## MoF* + H* → Mo* + HF* on Mo(321)
r2SCAN+rVV10//rev-vdW-DF2 results
remark: the same calculation in rev-vdW-DF2 missed its lab check
activation barrier from the separately adsorbed reactants: 2.37 eV

## cleavage of adsorbed SiHCl3 into adsorbed SiCl3 and one H adatom on the Si-terminated (021) face of TiSi2 in the C49 structure (lattice constants ordered a < c < b)
rev-vdW-DF2 results
remark: not checked against measurements
reaction energy (each species adsorbed separately): -0.87 eV

## amorphous In-Ga-Zn-O (In:Ga:Zn = 2:1:2), O atom (bonded to 2 In, 1 Ga and 1 Zn; 2.68 Å from the defect) at interstitial H (charge -1; as a hydroxyl; nearest metals Zn at 2.4 Å, Ga at 2.5 Å, Ga at 2.6 Å, In at 2.8 Å and Ga at 2.8 Å)
r2SCAN meta-GGA results
remark: not checked against measurements; a learned potential made the glass; the structure isn't a minimum in HSE06; it may ionize in a larger cell; metals trap two of the electrons, and in HSE06 such forms are almost never as stable as charge +1; includes a lasting rearrangement of the glass; without the cell's charged background, about 0.2 eV higher per unit of positive charge; with the core hole its sign may differ
initial-state O 1s binding-energy shift (relative to its element's mean in the defect-free film): -0.27 eV
initial-state O 1s binding-energy shift (relative to the same atom without the defect): -0.11 eV

## amorphous Ga-Zn oxide (Ga:Zn = 1:5), Zn atom (with a share of the trapped electrons; neighbours O at 1.97, 1.97 and 2.17 Å; nearest metal Zn at 2.53 Å; 2.25 Å from the defect) at an O vacancy (charge 0; the missing O was bonded to 4 Zn; nearest metals Zn at 1.5 Å, Zn at 1.6 Å, Zn at 2.3 Å, Zn at 2.4 Å and Zn at 3.6 Å)
r2SCAN meta-GGA results
remark: a learned potential made the glass
gain of s electrons in the atom's sphere (relative to the same atom without the defect): 0.06

## pristine Rh(111), C atom (bonded to O and Co, and to Rh of the surface; one of 2 alike) of intact adsorbed dicobalt hexacarbonyl tert-butylacetylene, coverage 1.01 per nm²
RPBE ΔSCF on r2SCAN+rVV10 geometries results
remark: not checked against measurements; at best metastable, as a reacted form is lower
core-level C 1s binding-energy shift (relative to C bonded to O and Co in gaseous CCTBA, after adding the adsorbate-free surface's work function): -2.40 eV

## amorphous Si3N4 with 4.3 NH2 and 4.3 NH per nm², carrying the product of N-H* + Mo(NtBu)2(NMe2)2 → N-Mo(NtBu)2(NMe2)* + HNMe2, reaction Mo(NtBu)2(NMe2)* + H2 → MoH(NtBu)2* + HNMe2, 2.33 nm² cell, gas at 10 Pa
transition-state theory on optB88-vdW//r2SCAN+rVV10 results
remark: not checked against measurements; its edge-sharing tetrahedra may be unusually reactive; one patch of a glass that a learned potential made; the adsorbed and transition states count from slightly different forms of the surface; the reference surface relaxed to a lower form; the slab has a lower form
log10 of the net rate per site in s⁻¹, ignoring competing reactions (150 °C): -14.4
log10 of the net rate per site in s⁻¹, ignoring competing reactions (250 °C): -11.3
log10 of the net rate per site in s⁻¹, ignoring competing reactions (350 °C): -9.1
log10 of the net rate per site in s⁻¹, ignoring competing reactions (450 °C): -7.5

## dissociative (e,2e) reaction of gas-phase PbBr3 leading to neutral PbBr2 and the Br⁺ ion
r2SCAN-D4//ωB97X-D3(BJ) results
remark: not checked against measurements
thermochemical threshold energy at 0 K: 12.88 eV

## InGaZnO4 (amorphous, low density, 5.53 g/cm³), Zn atom (bonded to 4 O at 1.93 to 2.01 Å), defect-free, quenched sample 1
HSE06 on r2SCAN geometries results
remark: such values missed their lab check; a learned potential made the glass
quadrupole coupling C_Q of ⁶⁷Zn: 27.7 MHz

## the reaction SiHOCH(CH2N(CH3)2)(CH3)* → dmap* + SiH* on Ni(111), dmap: 1-dimethylamino-2-propoxide
rev-vdW-DF2 results
remark: this method missed its lab check
activation barrier from the adsorbed reactant: 0.95 eV

## freestanding (111)-oriented ZrO2 thin film 5 cation layers thick, cut from the ferroelectric orthorhombic Pca2_1 phase, polar axis c, bare
one-shot HSE06 on r2SCAN+rVV10 orbitals and geometries results
remark: not checked against measurements; includes the effect of the field from its faces' net charge
excess energy per surface area (mean of both faces, relative to the crystal): 1.245 J/m²
energy relative to the bulk monoclinic (P21/c) phase: 418.1 meV per cation

## amorphous In-Ga-Zn-O (In:Ga:Zn = 1:1:2), O atom (neighbours Ga at 1.80 Å (which has 4 O), Zn at 1.96 Å (4 O), Zn at 1.96 Å (4 O)), defect-free, quenched sample 2, 1 eV broadening, energy scale calibrated to ZnO's measured peak
r2SCAN with a full core hole results
remark: not checked against measurements; a learned potential made the glass
peak cross-section of the O K-edge absorption (1st of 3 peaks): 1.10 Mb
peak cross-section of the O K-edge absorption (2nd of 3 peaks): 0.99 Mb
peak cross-section of the O K-edge absorption (3rd of 3 peaks): 0.47 Mb

## SiClOC(CH3)(CHC(CH3)(O))* → acac* + SiCl* on the Si-terminated (011) surface of MnP-type RhSi (b < a < c), acac: acetylacetonate
harmonic transition-state theory on rev-vdW-DF2 results
remark: this method missed its lab check on barriers
log10 of the forward rate constant in s⁻¹ (200 °C): 0.5
log10 of the forward rate constant in s⁻¹ (300 °C): 3.0
log10 of the forward rate constant in s⁻¹ (400 °C): 4.8
log10 of the backward rate constant in s⁻¹ (300 °C, per site at unit coverages): 10.8

## Ru(10-11) with adsorbed RuO2
RPBE//rev-vdW-DF2 results
remark: the same calculation in rev-vdW-DF2 missed its lab check on binding energies
harmonic free energy of adsorption at 10 Pa (200 °C): -3.34 eV
harmonic free energy of adsorption at 10 Pa (300 °C): -3.06 eV
harmonic free energy of adsorption at 10 Pa (400 °C): -2.78 eV

## CsCl-type RhAl(110) with an ordered adlayer of one O atom per primitive surface cell, primitive surface cell
PBEsol + Boltzmann transport results
remark: the same calculation in r2SCAN missed its lab check on pure metals; the layer's order was imposed; the layer has no moiré or disorder to scatter from
diffuseness 1 - p of electron scattering (share of drift momentum lost, 0 if specular): 0.124
added resistivity times thickness per surface of a thick film (averaged over current directions): 3.45 μΩ cm nm
added resistivity times thickness per surface of a thick film (current along [001]): 1.91 μΩ cm nm
added resistivity times thickness per surface of a thick film (current along [1-10]): 4.96 μΩ cm nm

## copper segregated at the Mo(110)∥Ru(0001) coincidence interface, one solute atom per 1.05 nm², matched at 15:16 surface cells, rotated by 24.7°, Ru strained by 3% and 0.9%
RPBE results
remark: the same calculation in r2SCAN missed its lab check; an idealized interface, with no sites tried inside the Ru
Rice-Wang change in the work of separation per solute atom (negative if embrittling) (solute on the Ru fracture surface): -0.11 eV

## wurtzite AlN alloyed with Mg and Hf at 16.7% and 16.7% of the cation sites, respectively, (0001) film at -2% biaxial strain, one quasi-random Al32Mg8Hf8N48 cell
r2SCAN+rVV10 results
mean Bader charge of Al: 2.50 e
mean Bader charge of Mg: 1.69 e
mean Bader charge of Hf: 2.31 e
mean Bader charge of N: -2.33 e

## gas-phase reaction Co(guan)3 → Co(guan)2 + guan, guan: N,N'-diisopropyl-2-dimethylamidoguanidinato
a collision-limit estimate on ωB97M-V//PBE0-D3(BJ) results
remark: not checked against measurements; the functionals disagree widely; a ground state's spin is unsure
log10 of an upper bound on the high-pressure rate constant in s⁻¹ (200 °C): 8.9
log10 of an upper bound on the high-pressure rate constant in s⁻¹ (300 °C): 11.5

## HfSiO4 (hafnium(IV) silicate) (I41/amd), Sb_Hf, in the growth that favours it most, with chemical potentials relative to the elements of -2.29 eV for Sb and -9.45 eV for Hf
r2SCAN with HSE06 band edges results
remark: not checked against measurements
formation energy with Fermi level at valence band top (charge +1): -1.16 eV
formation energy with Fermi level at valence band top (charge -1): 5.24 eV
formation energy with Fermi level in mid gap: 1.62 eV

## pristine Ru(0001) compared to a-HfO2 with a surface OH density of 6.7 per nm², initial uptake of MoO2Cl2 after the inhibitor 3-hexyne (100 Pa; a layer with a one-molecule gap in each cell wherever it stays), precursor at 10 Pa
transition-state theory on r2SCAN+rVV10 (no better than guessing on published processes) results
remark: this method missed its lab check on sticking probabilities; first steps on ideal surfaces, not a film's selectivity; one patch of a glass that a learned potential made; the limits are for a further step that takes 1 s or no time; this approach missed its lab check on selectivity; uptake on Ru(0001) is rough
lower limit of log10 of the uptake rate on Ru(0001) over that on HfO2 (550 °C): -1.3
upper limit of log10 of the uptake rate on Ru(0001) over that on HfO2 (550 °C): 0.0

## gas-phase dissociative electron attachment e⁻ + Ge(NMe2) → Ge⁻ + NMe2
PBE0-D3(BJ)//ωB97X-D3(BJ) results
remark: not checked against measurements
thermochemical threshold energy at 0 K: 1.82 eV

## initially bare CoSi2(111), ending in a Si-Co-Si trilayer, after adsorbing 0.9 H per nm², 1.10 nm² cell
rev-vdW-DF2//r2SCAN+rVV10 results
work function: 5.24 eV
change in work function from the unmodified surface: -0.06 eV

## near-interface N-Ga3 dangling bond for Al2O3 on Al0.25Ga0.75N(0001), 1.0 Å into the Al0.25Ga0.75N from interface 2, the N face, (000-1), of Al0.25Ga0.75N against Al2O3, total charge +1, reaction: among the atoms of N-H + H on an anion, a step that breaks N-H and O-H and forms N-H and O-H
HISS results
remark: one path at one site in one model; not checked against measurements
energy of the initial state relative to the neutral dangling bond alone, H2 in the gas and a hole at the valence edge of Al0.25Ga0.75N: -4.71 eV
energy of the final state relative to the neutral dangling bond alone, H2 in the gas and a hole at the valence edge of Al0.25Ga0.75N: -4.71 eV

## N2 adsorbed at the Ni-terminated (100) face of δ-Ni2Si, with axes b < a < c
optB88-vdW//rev-vdW-DF2 results
remark: the same calculation in rev-vdW-DF2 missed its lab check on binding energies
harmonic free energy of adsorption at 10 Pa (200 °C): 0.20 eV
harmonic free energy of adsorption at 10 Pa (300 °C): 0.41 eV
harmonic free energy of adsorption at 10 Pa (400 °C): 0.63 eV

## clean vicinal Si(001)-2×1 with rebonded SB steps, reaction Si3H8(g) → SiH(SiH3)2* + H* (dissociative adsorption) at two neighbouring rebonded atoms at a step's foot (bare Si and bare Si), 4.73 nm² cell
RPBE//r2SCAN+rVV10 results
remark: r2SCAN+rVV10 missed its lab check on barriers; a structure isn't fully relaxed; its electronic state is in doubt; other bonds change too; the steps were kept buckled, though a level form with spins is lower in some methods
reverse barrier: 1.85 eV